DFT results

formula; space group; case; method; remark; calculated smallest direct gap [eV]; experimental value
Ga2AlAs3; I-4m2, tetragonal; +3% uniaxial strain along [110]; HSE06@PBE; -; 1.128; -
InGa3Se4; P3m1, trigonal; -; HSE06@PBE; -; 1.288; -
GeSi5N8; Pm, monoclinic; -1.6% biaxial strain in the (001) plane; HSE06@PBE; -; 5.702; -
beta-ZrMo2O8; -; -; HSE06@PBE; -; 4.724; -
InGa2AlTe4; P3m1, trigonal; -; r2SCAN meta-GGA; -; 1.020; -
TaNb2VO10; Pm, monoclinic; -; vdW-DF-C09; -; 1.673; -
HfZrO4; P-4m2, tetragonal; +3% uniaxial strain along [110]; HSE06@PBE; -; 6.058; -
GaB3N2P2; Imm2, orthorhombic; -0.8% biaxial strain in the (010) plane; r²SCAN+D3(BJ); -; 2.080; -
AgI; Fm-3m, cubic; -; PW91; -; 2.312; AgI (wurtzite, P63mc): band gap = 2.8 eV (300 K)
Sn4ZnS5; I4/mmm; at 3 GPa; HSE06 hybrid DFT; -; 1.060; -
Rb2Pd3Se4; Fddd; +0.75% biaxial strain in the (001) plane; DFT (PBEsol); -; 1.004; -
SnSi2Ge3; I-4m2, tetragonal; -; PBE0; -; 1.467; -
chalcopyrite LiInSe2; I-42d; -; DFT (PBEsol); -; 1.595; LiInSe2 (Pna21): band gap = 2.83 eV (298 K)
In3V3N8; P-6, hexagonal; -1.6% biaxial strain in the (0001) plane; DFT (PBEsol); doubtful: the gap is so narrow that the bands may be crossed or inverted; 0.758; -
AlTaO4; C2/m, monoclinic; -; DFT (PBE); -; 4.400; -
HgSO4; Pmn21; -; HSE03; -; 3.505; -
chalcopyrite CuGaTe2; I-42d, tetragonal; -; PBE0; -; 1.746; band gap = 1.23 eV (chalcopyrite)
wurtzite ZnO; P63mc; +2% uniaxial strain along [11-20]; GW (G₀W₀@PBE); -; 1.736; unstrained ZnO (P63mc): band gap = 3.2 eV (300 K)
Mo2SSe2Te; Pm, monoclinic; -3% uniaxial strain along [010], other dimensions held; rev-vdW-DF2; -; 0.862; -
Ge5HfN8; Pm, monoclinic; -; mBJ; -; 2.891; -
Ba2ZrTiO6; P4/mmm; -; HSE03; -; 3.632; -
HfTiS4; I-4m2, tetragonal; -; HSEsol; -; 0.931; -
spinel Zr3N4; -; -; HSE06@PBE; -; 1.984; Zr3N4 (cubic (c-Zr3N4), I-43d): band gap = 1.6 eV
InGaAlN3; P3m1, trigonal; -; HSE06 hybrid DFT; -; 1.971; -
Ru4Ge3Si; R3, rhombohedral; -2% biaxial strain in the (0001) plane; HSE06@PBE; doubtful: the step to a band edge, which was taken from another method's bands, may not hold here; 0.355; -
Zn2STe; P-4m2, tetragonal; -3% biaxial strain in the (001) plane; GW (G₀W₀@PBE); -; 1.492; -
HfTiO4; P-4m2; -; GW (G₀W₀@PBE); -; 4.029; -
Ba2SrHfTi2O9; Cmmm, orthorhombic; +1% biaxial strain in the (001) plane; r2SCAN meta-GGA; -; 2.636; -
zinc blende GaSb; F-43m, cubic; -1.6% uniaxial strain along [001]; DFT (PBEsol); doubtful: the gap is so narrow that the bands may be crossed or inverted; 0.024; unstrained GaSb (sphalerite, F-43m): band gap = 0.68 eV (298 K)
Na2Zn2CSe; P4mm, tetragonal; +3% uniaxial strain along [110]; PBE+D3(BJ); -; 0.794; -
SnSiO4; Cmmm, orthorhombic; +1% biaxial strain in the (010) plane; HSE06 hybrid DFT; -; 3.417; -
In4P3As; R3m; +2% biaxial strain in the (0001) plane; r2SCAN meta-GGA; -; 0.571; -